Simulation summary

We ran HSE06 on r2SCAN geometries on a Ga atom (bonded to 3 O and 1 H; to 4 O without the defect; 1.69 Å from the defect) at an O vacancy holding two H (charge +2; as one H on metal and a hydroxyl; the missing O was bonded to 2 Ga; nearest metals Ga at 1.8 Å, Ga at 2.0 Å, Ga at 2.7 Å, In at 3.3 Å and In at 3.5 Å) in a-InGaO (In:Ga = 1:2) (remark: such values missed their lab check; a learned potential made the glass) and found that its quadrupole coupling C_Q of ⁷¹Ga is -26.9 MHz. We ran HSE06 on r2SCAN geometries on a Ga atom (bonded to 4 O; 1.96 Å from the defect) at an O vacancy with one H 3.4 Å away (charge +1; as H on metal; the missing O was bonded to 2 Ga and 1 Zn; the metals nearest to the vacant site are Ga at 1.7 Å, Ga at 2.0 Å, Zn at 2.1 Å, Ga at 3.3 Å and Zn at 3.4 Å) in a-GaZnO (Ga:Zn = 2:1) (remark: such values missed their lab check; a learned potential made the glass) and found that its quadrupole coupling C_Q of ⁷¹Ga is -16.6 MHz. When a Ga atom (bonded to 4 O at 1.81 to 1.86 Å) (the lower in coupling of 2 such) in a-GaZnO (Ga:Zn = 5:1) (defect-free, melt-quenched sample 6) is calculated with r2SCAN (remark: such values missed their lab check; a learned potential made the glass), the quadrupole coupling C_Q of ⁷¹Ga is -14.0 MHz and the field-gradient asymmetry η is 0.40. We ran HSE06 on r2SCAN geometries on a Ga atom (bonded to 4 O; 3.60 Å from the defect) at an O vacancy (charge +2; the missing O was bonded to 3 Ga; nearest metals Ga at 1.8 Å, Ga at 2.5 Å, Ga at 2.5 Å, Ga at 2.5 Å and Ga at 3.1 Å) in amorphous Ga2O3 (remark: such values missed their lab check; a learned potential made the glass; includes a lasting rearrangement of the glass; the sign means little, as η is near 1) and found that its quadrupole coupling C_Q of ⁷¹Ga is 19.0 MHz. When a Ga atom (bonded to 4 O; 3.58 Å from the defect) at an O vacancy (charge +2; the missing O was bonded to 2 Ga and 1 Zn; nearest metals Ga at 2.1 Å, Ga at 2.4 Å, Ga at 2.8 Å, Ga at 3.0 Å and Zn at 3.2 Å) in amorphous indium gallium zinc oxide with an atomic ratio of In:Ga:Zn = 1:4:1 is calculated with r2SCAN (remark: such values missed their lab check; a learned potential made the glass), the quadrupole coupling C_Q of ⁷¹Ga is 17.1 MHz and the field-gradient asymmetry η is 0.87. When a Ga atom (neighbours O at 1.86, 1.91, 1.93 and 1.98 Å; H at 1.80 Å; nearest metal Ga at 2.74 Å; 1.8 Å from the defect) at an O vacancy holding two H (charge +2; as one H on metal and a hydroxyl; the missing O was bonded to 1 In and 2 Ga; nearest metals Ga at 1.8 Å, Ga at 1.9 Å, In at 2.3 Å, Ga at 3.1 Å and Ga at 3.3 Å) in amorphous In-Ga oxide (In:Ga = 1:5) is calculated with r2SCAN (remark: such values missed their lab check; a learned potential made the glass), the quadrupole coupling C_Q of ⁷¹Ga is 21.7 MHz and the field-gradient asymmetry η is 0.16.